First-principles data

Formula & Space group & Case & Functional & Remark & Result \\
\hline
diffusion of the Ti vacancy in bulk rock-salt TiN & - & - & PBEsol & not checked against measurements & diffusion barrier 4.01 eV \\
clean Ru(0001) surface & - & C atom (in C14H17Ru; bonded to H, 2 C and Ru, and to 2 Ru of the surface) of the adsorbed product of the step Ru(EtCp)2 → C14H17Ru* + H* (Ru(EtCp)2 dissociates at a C-H bond of an ethyl's CH3), coverage 0.99 per nm² & RPBE ΔSCF on r2SCAN+rVV10 geometries & not checked against measurements; the product may have lower forms & C 1s BE shift from Ru(EtCp)2 vapor (reference atom: C bonded to H, 2 C and Ru, with heavy neighbors at 1.43, 1.43 and 2.18 Å), with the work function of the surface before adsorption added 0.59 eV \\
HfZrO4 & Pc & Co on Hf's site, an ordered alloy, in its lowest form at each charge & HSE06 & not checked against measurements & defect relaxation volume in charge state -2 at EF = E_VBM 2.7 Å^3; relaxation volume of the defect with charge -2, electron chemical potential at the CBM -0.8 Å^3 \\
F-for-O substitution in amorphous In-Zn oxide with 5 In to every 1 Zn & - & at an O site originally bonded to Zn at 2.07 Å, In at 2.16 Å, In at 2.19 Å, In at 2.33 Å, Fermi level at the conduction band minimum, against ½F2 and ½O2 & HSE06 & a learned potential made the glass; not checked against measurements; one site in one model; includes a lasting rearrangement of the glass & E^f (q = -1) 0.93 eV \\